First-principles data

Formula & Space group & Case & Theory & Remark & Result \\
\hline
Sr3V2MoGe3 & #59 & - & DFT-r2SCAN & - & density 5.23 g/cm³; energy above competing phases 99 meV/atom; cohesive energy 4.00 eV/atom; states at Fermi level 0.59 per eV per atom \\
MnRhAl2 & I4/mmm & (112) surface & DFT-PBEsol & - & work function 4.71 eV \\
In2V2Te5 & P-6m2 & - & r2SCAN+rVV10 & - & volume 30.1 Å³/atom \\
Mn4SiO10 & P42/mnm & - & r2SCAN+U & - & energy of formation -2.06 eV/atom \\
CaCu3SnTc3O12 & #59 & - & r2SCAN+U & - & density 6.47 g/cm³; energy above competing phases 13 meV/atom \\
Cr3Ga & #223 & double counting: fixed, bands: pbesol, kelvin: 600 & PBEsol+DMFT at 600 K with a fixed double counting, paramagnetic & - & paramagnet's gap by DMFT 0.0 eV; mass enhancement by DMFT 1.83; electronic heat capacity coefficient γ by DMFT, per formula unit 15.5 mJ/(mol K²); lasting local moment by DMFT 0.72 μB; instantaneous local moment by DMFT 2.36 μB \\
AuSnF3 & #2 & - & PET-MAD, harmonic, on a structure that the potential relaxed and DFT didn't & - & lowest optical phonon at Γ (negative if imaginary) by a learned potential 6 cm⁻¹; highest phonon at Γ without the LO shift by a learned potential 590 cm⁻¹; lowest phonon among the waves that double the cell (negative if imaginary) by a learned potential 3 cm⁻¹; most imaginary phonon (negative, or 0 if there is none) by a learned potential 0 cm⁻¹; top of the phonon spectrum by a learned potential 596 cm⁻¹; mean phonon frequency by a learned potential 218 cm⁻¹ \\
Mn2IrPd2 & Cmmm & - & DFT-r2SCAN & - & density 11.92 g/cm³; energy above competing phases 173 meV/atom; cohesive energy 4.64 eV/atom; states at Fermi level 0.52 per eV per atom \\
Cu3Sn2O5 & #14 & - & r2SCAN+rVV10 & - & energy of formation -1.25 eV/atom \\
Ca2TaVO6 & #14 & bands: r2scan, kelvin: 600 & r2SCAN+DMFT on the frontier bands at 600 K, paramagnetic & - & paramagnet's gap by DMFT on the frontier bands 1.7 eV; paramagnet's lasting local moment along one axis by DMFT on the frontier bands 2 μB \\
KLiMn5Cu2As5 & #129 & - & DFT-r2SCAN & - & largest atomic moment 4.12 μB; magnetisation 0.00 T; size of the spin polarisation at Fermi level 0.00 %; lead of parallel spins over the best other order -311 meV per magnetic atom \\
Sc4BN5 & #166 & - & DFT-r2SCAN & - & energy of formation -1.80 eV/atom \\
Be5CN2 & R-3m & (01-12) surface & DFT-r2SCAN & - & surface energy 1.08 J/m2 \\
TiPd4Cu3 & #229 & - & DFT-r2SCAN & - & net moment 0.08 μB/atom \\
Co3Zn4 & #166 & - & DFT-r2SCAN & - & volume 12.4 Å³/atom \\
MgNiO2 & #58 & - & r2SCAN+U & - & energy of formation -2.05 eV/atom \\
CrOs2Rh2 & #166 & - & DFT-r2SCAN & - & shear modulus 160 GPa; Young's modulus 402 GPa \\
Mg2Sb2O7 & #227 & - & DFT-r2SCAN & - & energy of formation -2.00 eV/atom \\
AuCAs & #147 & - & r2SCAN+rVV10 & - & volume 17.4 Å³/atom \\
CrVOI2 & #131 & - & a test of r2SCAN's magnetic order (no splitting calculated) & not an altermagnet, but too close in energy to one to be ranked & mean altermagnetic splitting in HSE06 0.000 eV \\
In3C2F & I4/mmm & - & DFT-r2SCAN & - & volume 20.1 Å³/atom \\
ZrCoPd2 & #156 & - & DFT-r2SCAN & - & energy of formation -0.55 eV/atom \\
LaFe4Al8 & #1 & double counting: fixed, kelvin: 600 & PBEsol+DMFT at 600 K with a fixed double counting, paramagnetic & - & paramagnet's gap by DMFT 0.0 eV; lasting local moment by DMFT 2.00 μB; instantaneous local moment by DMFT 2.44 μB \\
W3Ge2 & #127 & - & DFT-r2SCAN & - & density 15.14 g/cm³; energy above competing phases 478 meV/atom; cohesive energy 5.85 eV/atom; states at Fermi level 0.69 per eV per atom \\
Pd2Au2MoTe5 & P-1 & - & r2SCAN+rVV10 & - & energy of formation -0.19 eV/atom \\
Fe13Sn3 & #221 & double counting: fixed, bands: r2scan, kelvin: 600 & r2SCAN+DMFT at 600 K with a fixed double counting & - & magnetic ions' share of the states at the poorer edge of the gap by DMFT, taken as 0 if there is no gap or a wide band sets it 0.00 %; mean lasting moment of the Fe atoms by DMFT 1.72 μB \\
La4NiSb5 & #25 & - & r2SCAN+rVV10 & - & energy of formation -1.24 eV/atom \\
ZnMn6O7 & #146 & - & r2SCAN+U & - & largest atomic moment 4.00 μB; magnetisation 0.00 T; lead of parallel spins over the best other order -154 meV per magnetic atom \\
CdIn2GeAs4 & #121 & start: HSE06 & G0W0@HSE06 with spin-orbit coupling & - & margin of the class by G0W0 0.37 eV; inversion energy by G0W0 (negative if inverted) 0.37 eV \\
Cu3SF & #190 & - & r2SCAN+rVV10 & - & energy of formation -0.60 eV/atom \\
V4SiAs4 & #123 & - & r2SCAN+rVV10 & - & energy of formation -0.22 eV/atom \\
La13Ti10OsO42 & R3 & - & r2SCAN+U & - & energy of formation -3.54 eV/atom \\